Calculated properties

Calculations on CaCo4Sn6 (space group I-42m) with r²SCAN yield a permittivity at 633 nm (ε1) of 15 and a permittivity at 633 nm (ε2) of 23.
Calculations on ScNi6B4 (space group I-42m) with r²SCAN yield a permittivity at 633 nm (ε1) of -6.8 and a permittivity at 633 nm (ε2) of 20.
Calculations on Sr2Pt2Ga3Sn (space group Cm) with r²SCAN yield a permittivity at 633 nm (ε1) of -4.9 and a permittivity at 633 nm (ε2) of 14.
With r²SCAN, we obtain for ZrZn8 (space group I4/mmm) a permittivity at 633 nm (ε1) of -4.3 and a permittivity at 633 nm (ε2) of 30.
Calculations on MgAu8Sn2 (space group Immm) with r²SCAN yield a permittivity at 633 nm (ε1) of -18 and a permittivity at 633 nm (ε2) of 15.
Calculations on MgZr2Al3 (space group R-3m) with r²SCAN yield a permittivity at 633 nm (ε1) of 2.2 and a permittivity at 633 nm (ε2) of 26.
With r²SCAN+rVV10, we obtain for NbVCSe2 (space group P3m1) a permittivity at 633 nm (ε1) of 9.4 and a permittivity at 633 nm (ε2) of 16.
Calculations on Ce2CoIn8 (space group P4/mmm) with r²SCAN yield a permittivity at 633 nm (ε1) of -7.1 and a permittivity at 633 nm (ε2) of 26.
With r²SCAN, we obtain for Li6CrH8 (space group Fm-3m) a permittivity at 633 nm (ε1) of 2.9 and a permittivity at 633 nm (ε2) of 0.53.
With r²SCAN, we obtain for La5Ru2Bi (space group I4/mcm) a permittivity at 633 nm (ε1) of 4.1 and a permittivity at 633 nm (ε2) of 19.
Calculations on MgIrZn2 (space group Fm-3m) with r²SCAN yield a permittivity at 633 nm (ε1) of -7.3 and a permittivity at 633 nm (ε2) of 14.
With r²SCAN, we obtain for Y4InC2S (space group P-6m2) a permittivity at 633 nm (ε1) of 3.9 and a permittivity at 633 nm (ε2) of 9.0.
Calculations on Sr2La3Si7 (space group P-62m) with r²SCAN yield a permittivity at 633 nm (ε1) of 7.1 and a permittivity at 633 nm (ε2) of 19.
Calculations on GaNbS2 (space group P-6m2) with r²SCAN yield a permittivity at 633 nm (ε1) of 17 and a permittivity at 633 nm (ε2) of 15.
Calculations on ThAs (space group Fm-3m) with r²SCAN+rVV10 yield a permittivity at 633 nm (ε1) of 2.9 and a permittivity at 633 nm (ε2) of 3.8.
With r²SCAN, we obtain for Ta4NiPt (space group P4/mcc) a permittivity at 633 nm (ε1) of 0.15 and a permittivity at 633 nm (ε2) of 24.